Calculations on NaCoScCl6 [P-31c] with r2SCAN+U yield an effective density of states at the valence band edge at room temperature of 8.9e+20 cm⁻³, a splitting between the top valence band and the next same-spin band of 0.00 eV and a splitting between the highest spin-up and highest spin-down valence states of 0.04 eV.

With r2SCAN+rVV10, we obtain for Bi$_{6}$AtO$_{12}$ [R-3, No. 148] an effective density of states at the valence band edge at room temperature of 3e+20 cm⁻³, a splitting between the top valence band and the next same-spin band of 0.35 eV and a splitting between the highest spin-up and highest spin-down valence states of 0.30 eV.

Calculations on Ag$_{2}$NpBr$_{5}$ [P1, No. 1] with r2SCAN+rVV10 yield an effective density of states at the valence band edge at room temperature of 4.9e+20 cm⁻³, a splitting between the top valence band and the next same-spin band of 0.06 eV and a splitting between the highest spin-up and highest spin-down valence states of 0.78 eV.

Calculations on Cs$_{3}$UNp$_{2}$Se$_{6}$ [C2/m, No. 12] with r2SCAN+rVV10 yield an effective density of states at the valence band edge at room temperature of 2.8e+20 cm⁻³, a splitting between the top valence band and the next same-spin band of 0.00 eV and a splitting between the highest spin-up and highest spin-down valence states of 2.19 eV.

With r2SCAN+U, we obtain for NiMoF$_{6}$ [R-3, No. 148] an effective density of states at the valence band edge at room temperature of 1.7e+21 cm⁻³, a splitting between the top valence band and the next same-spin band of 0.00 eV and a splitting between the highest spin-up and highest spin-down valence states of 1.74 eV.

With DFT (r2SCAN), we obtain for RaAm(CO$_{3}$)$_{2}$F [R-3m, No. 166] an effective density of states at the valence band edge at room temperature of 6.1e+20 cm⁻³, a splitting between the top valence band and the next same-spin band of 0.00 eV and a splitting between the highest spin-up and highest spin-down valence states of 1.02 eV.

Calculations on cyanochroite (K$_{2}$Cu(SO$_{4}$)$_{2}$·6H$_{2}$O) with DFT (r2SCAN) yield an effective density of states at the valence band edge at room temperature of 1.1e+21 cm⁻³, a splitting between the top valence band and the next same-spin band of 0.00 eV and a splitting between the highest spin-up and highest spin-down valence states of 0.65 eV.

With r2SCAN+rVV10, we obtain for Cs$_{3}$La$_{2}$NpTe$_{6}$ [C2/m, No. 12] an effective density of states at the valence band edge at room temperature of 2.3e+19 cm⁻³, a splitting between the top valence band and the next same-spin band of 0.18 eV and a splitting between the highest spin-up and highest spin-down valence states of 0.68 eV.